DFT results

Fe7Co2Al3 (space group Immm), Immm order with 67% unlike pairs
functional: HSE
magnetic moment: 1.91 μB/atom

SrBi2O6 (space group P-31m), +1% uniaxial strain along [11-20]
functional: r²SCAN
optical transition energy (median): 7.548 eV
elastic strain energy: 0.534 meV per atom
uniaxial stress σ (positive in tension): 1.165 GPa

Cd4SnTe5 (space group R-3m)
functional: SevenNet-l3i5 (machine-learned potential)
lowest Γ-point phonon frequency excluding acoustic modes (imaginary reported as negative): -27.68 cm⁻¹

Mn5Ni (space group P-62m)
functional: r²SCAN
density of states N(E) averaged over approximately E_F ± 0.2 eV: 1.244 states/eV per atom
Hill-averaged shear modulus G_H: 110.1 GPa
Young's modulus (Voigt–Reuss–Hill average): 294.6 GPa
elastic stiffness constant C11: 434.9 GPa
elastic stiffness constant C12: 279.1 GPa
elastic stiffness constant C13: 184.6 GPa

Ru2CoNiAl4 (space group P4/mmm)
functional: LDA
density of states N(E) averaged over approximately E_F ± 0.2 eV: 0.503 states/eV per atom

CaNaAuGeS4 (space group C2), -4.5% biaxial strain in the (010) plane, other dimensions held
functional: mBEEF
hole effective mass (harmonic mean over directions): 0.882 m₀

Fe2Ni9Pb (space group P4/mmm)
functional: MACE-MPA-0 (machine-learned potential)
remark: without LO-TO splitting
highest Γ-point phonon frequency: 256 cm⁻¹

HfZrSiP (space group P-6m2)
functional: WC
density of states N(E) averaged over approximately E_F ± 0.2 eV: 0.668 states/eV per atom

Mg2SnS4 (space group I-42m), +2.4% biaxial strain in the (100) plane
functional: GGA-PBEsol
V/N: 25.3 Å3/atom

FeCoNi4 (space group C2/m)
functional: MACE-MPA-0 (machine-learned potential)
Hill-averaged shear modulus G_H: 94.75 GPa
Young's modulus (Voigt–Reuss–Hill average): 245.2 GPa
Voigt-Reuss-Hill Poisson ratio ν_VRH: 0.294
speed of sound (longitudinal, polycrystalline): 6.113 km s⁻¹
aggregate shear-wave velocity V_S: 3.302 km s⁻¹
Debye characteristic temperature from elastic data: 491.4 K

C7H8Se (space group P21), at 2 GPa
functional: HSE06+D3(BJ)
theoretical direct gap E_g,dir: 3.968 eV

Y2Pt4ZnGa3 (space group P-4m2)
functional: r²SCAN
E_form: -1.03 eV per atom

BaSrLaTaO6 (space group Cm)
functional: HSE
theoretical direct gap E_g,dir: 5.374 eV

Mn2Fe2Ge2N (space group C2/m)
functional: MACE-MPA-0 (machine-learned potential)
compression modulus: 96 GPa

Ba2CoCuN (space group P4/mmm)
functional: HSE
density of states N(E) averaged over approximately E_F ± 0.2 eV: 0.411 states/eV per atom
Hill-averaged shear modulus G_H: 30.02 GPa
Young's modulus (Voigt–Reuss–Hill average): 77.14 GPa
elastic stiffness constant C11: 103.3 GPa
elastic stiffness constant C12: 24.32 GPa
elastic stiffness constant C13: 18.01 GPa

UFeSe3 (space group Cmcm)
functional: EV93
magnetic moment: 0.81 μB/atom

cubic KNbO3
functional: GGA-PBEsol
remark: doubtful: two programs disagree under PBEsol
extinction coefficient at 193 nm: 0.531

CaSrSTe (space group R3m)
functional: r²SCAN
electron effective mass: 0.40 m₀

FeCoPd6 (space group P4/mmm)
functional: PBEsol+SOC
density of states N(E) averaged over approximately E_F ± 0.2 eV: 1.314 states/eV per atom
maximum local spin moment: 3.193 μB
largest single-atom μ_orb (magnitude): 0.150 μB

BaSBr (space group Immm)
functional: r²SCAN
electron effective mass: 0.87 m₀

TiCoIrAl (space group P4222)
functional: GGA-PBEsol
V/N: 13.2 Å3/atom

SrOsF6 (space group R-3m)
functional: r²SCAN
E_form: -2.77 eV per atom

Y3Sc3C2 (space group C2)
functional: LDA
remark: doubtful: it includes the strain energy of another functional's geometry
E_form: -0.20 eV per atom

Hf4NiPd7Zn4 (space group P-43m)
functional: MACE-MPA-0 (machine-learned potential)
E_form: -0.63 eV per atom

InGaAl5P7 (space group R3m)
functional: PET-OMat-S (machine-learned potential)
elastic stiffness constant C44: 39.49 GPa
Voigt-Reuss-Hill Poisson ratio ν_VRH: 0.259
Vickers hardness H_V from an empirical formula: 6.738 GPa
speed of sound (longitudinal, polycrystalline): 6.826 km s⁻¹
aggregate shear-wave velocity V_S: 3.893 km s⁻¹
Debye characteristic temperature from elastic data: 462.5 K

La2NiCdO6 (space group R-3), R-3 order with 57% unlike pairs
functional: r²SCAN
V/N: 12.7 Å3/atom

RuCu11 (space group C2/m)
functional: HSE
E_form: 0.10 eV per atom

Mg6Zn3HgS2Te8 (space group Cm), -2% biaxial strain in the (100) plane
functional: PET-MAD-S 1.6+D3(BJ) (machine-learned potential)
V/N: 28.8 Å3/atom

Ga6As3P2Sb (space group Cm), +1% uniaxial strain along [001]
functional: GGA-PBEsol
threshold energy for strong absorption (10 per micrometer): 1.354 eV
optical reflectivity at a wavelength of 589 nm: 43.98 %
index of refraction n for 589 nm light: 4.412
extinction coefficient at 589 nm: 1.489
index of refraction n for 193 nm light: 1.017
extinction coefficient at 193 nm: 2.487

W3Sn (space group Pm-3n)
functional: PET-MAD-S 1.6 (machine-learned potential)
V/N: 16.7 Å3/atom

SrPdP6 (space group C2/m)
functional: HSE
theoretical band gap E_g: 0.53 eV

Ru3CoCu6Al2 (space group Cm)
functional: r²SCAN+rVV10
magnetic moment: 0.23 μB/atom